## cubic Ca1 F6 Rb2 Zn1 (Fm3̄m), point defect Br_F, 1 in every 24 substituted
DFT (LDA) results
remark: doubtful: it includes the strain energy of another functional's geometry
substitution energy: 3.8 eV

## orthorhombic Cu1 Sc3 (Pnma), point defect Zn_Cu, 1 in every 8 substituted
WC results
remark: doubtful: it includes the strain energy of another functional's geometry
substitution energy: -0.2 eV

## tetragonal Ni2 Si2 Zr1 (I4/mmm), (100) slab, d_slab = 9.3 Å
r2SCAN+rVV10 results
D(E) averaged from about 0.2 eV below to about 0.2 eV above E_F: 0.666 states/eV per atom

## hexagonal Al1 Pt2 Si1 Zn4 (P6̄m2), (112̄0) slab, d_slab = 6.3 Å
hybrid DFT (HSE06) results
remark: doubtful: it includes the strain energy of another functional's geometry
surface energy σ: 1.3 J/m^2

## hexagonal Bi2 Ca6 Pd1 (P6̄2m)
PET-OMat-S (machine-learned potential) results
elastic modulus C44: 19.87 GPa
Poisson's ratio (Voigt–Reuss–Hill average): 0.257
speed of sound (longitudinal, polycrystalline): 3.562 km/s
transverse sound velocity v_t of the polycrystalline aggregate: 2.038 km/s
elastic Debye temperature θ_D: 213.0 K

## monoclinic S1 Se2 (P2₁), point defect Cl_Se (site 2 of 2), 1 in every 24 substituted
DFT (LDA) results
total spin moment per cell: 0.997 μB
largest single-site spin moment (m_max): 0.416 μB

## Sc4CNSe2 (P2/m), V substituting for Sc (next to 2 C and 1 N), 1 in 16
DFT-PBEsol results
D(E) averaged from about 0.4 eV below to about 0.4 eV above E_F: 0.309 states/eV per atom
spin polarization around the Fermi energy: -2.17 %
total spin moment per cell: 0.535 μB
largest single-site spin moment (m_max): 0.502 μB

## monoclinic lanthanum niobate (P2₁), neutral point defect V_La, 24 atoms/cell
DFT-PBEsol results
total spin moment per cell: 3 μB
largest single-site spin moment (m_max): 0.575 μB

## Sn2S3 (P21/m), sheet, 2 layers
DFT (LDA) results
electron affinity χ: 4.9 eV
measured: Sn2S3 (Pnma): electron affinity 3.56 eV (single crystal, 300 K, XPS and IPES)

## tetragonal Ge4 La2 Rh1 Ru3 (P4̄m2), neutral point defect La_Ru (site 1 of 3), 30 atoms/cell
hybrid DFT (HSE06) results
D(E) averaged from about 0.4 eV below to about 0.4 eV above E_F: 0.387 states/eV per atom

## trigonal Ba3 Cu4 P4 (P3̄m1), point defect As_P (3-fold site), 1 in every 12 substituted
DFT-PBEsol results
substitution energy: 0.1 eV

## A15 V₃Sb (Pm3̄n), point defect Pb_Sb, 1 in every 8 substituted
DFT-PBEsol results
D(E) averaged from about 0.4 eV below to about 0.4 eV above E_F: 0.911 states/eV per atom

## rhombohedral In1 Pd4 Sc2 Y1 (R3̄m), neutral point defect Sc_Y, 32 atoms/cell
hybrid DFT (HSE06) results
D(E) averaged from about 0.4 eV below to about 0.4 eV above E_F: 0.469 states/eV per atom

## orthorhombic Ba1 Hg2 (Imma), (110) slab, d_slab = 10.8 Å
DFT-PBEsol results
surface energy σ: 0.6 J/m^2

## tetragonal Fe1 Ge2 Ru1 Sr1 (I4̄m2), (100) slab, d_slab = 4.1 Å
hybrid DFT (HSE06) results
calculated E_g: 0.0 eV

## cubic Cr1 Fe16 Mo3 Rh4 (P4̄3m)
DFT-PBEsol results
remark: doubtful
magnetization M: 0.9 μB/atom